First-principles data

We ran r²SCAN+rVV10 on C9H14N2O2S (space group P-1, triclinic) and found that its nearest-neighbour H–N distance is 1.02 Å, its nearest-neighbour C–H distance is 1.09 Å, its nearest-neighbour C–O distance is 1.23 Å, its nearest-neighbour C–N distance is 1.33 Å, its C–C nearest-neighbor distance is 1.36 Å and its nearest-neighbour C–S distance is 1.69 Å.

When C12H17AlK4O18 (space group P-1, triclinic) is calculated with r²SCAN+rVV10, the nearest-neighbour H–O distance is 0.97 Å, the nearest-neighbour H–C distance is 1.09 Å, the nearest-neighbour C–O distance is 1.24 Å, the nearest-neighbour Al–O distance is 1.83 Å and the nearest-neighbour K–O distance is 2.72 Å.

When PdNiGe2 (space group Pmn21, orthorhombic) is calculated with DFT-r2SCAN, the nearest-neighbour Pd–Ge distance is 2.40 Å and the nearest-neighbour Ni–Ge distance is 2.42 Å.

When Sn2Au2CaBa (space group P-3m1, trigonal) is calculated with DFT-r2SCAN, the nearest-neighbour Au–Sn distance is 2.80 Å, the nearest-neighbour Ca–Au distance is 3.16 Å and the nearest-neighbour Ba–Sn distance is 3.67 Å.

We ran DFT-r2SCAN on MnYb2H6 (space group Fm-3m, cubic) and found that its nearest-neighbour Mn–H distance is 1.65 Å and its nearest-neighbour Yb–H distance is 2.43 Å.

We ran DFT-r2SCAN on Ag3GeS4 (space group Pmn21, orthorhombic) and found that its nearest-neighbour Ge–S distance is 2.23 Å and its nearest-neighbour Ag–S distance is 2.50 Å.

We ran DFT-r2SCAN on InRuY2C (space group P4/mmm, tetragonal) and found that its nearest-neighbour Ru–C distance is 1.97 Å, its nearest-neighbour Y–C distance is 2.51 Å and its nearest-neighbour Y–In distance is 3.19 Å.

When Tl2InI3 (space group Immm) is calculated with r²SCAN+rVV10, the nearest-neighbour In–I distance is 3.45 Å and the nearest-neighbour Tl–I distance is 3.47 Å.

We ran DFT-r2SCAN on Cu2RhZr3 (space group P4/mmm, tetragonal) and found that its nearest-neighbour Zr–Cu distance is 2.80 Å and its nearest-neighbour Zr–Rh distance is 2.83 Å.

When Ga2WTi8 (space group C2/m, monoclinic) is calculated with DFT-r2SCAN, the nearest-neighbour Ti–Ga distance is 2.68 Å, the Ti–Ti nearest-neighbor distance is 2.70 Å and the nearest-neighbour Ti–W distance is 2.72 Å.

We ran DFT-r2SCAN on IrRu2Hf3 (space group P4/mmm, tetragonal) and found that its nearest-neighbour Hf–Ru distance is 2.80 Å and its nearest-neighbour Hf–Ir distance is 2.81 Å.

When RhYLa2 (space group Pnma, orthorhombic) is calculated with DFT-r2SCAN, the nearest-neighbour Y–Rh distance is 2.84 Å and the nearest-neighbour La–Rh distance is 2.92 Å.